DFT results

RPBE run on boundary diffusion of W in hcp Ru along the (10-12)[1-210] symmetric tilt boundary (remark: the same calculation in r2SCAN missed its lab check) finished: energy change on segregation from the lowest-energy site in bulk Ru (negative if energetically favourable) = -0.17 eV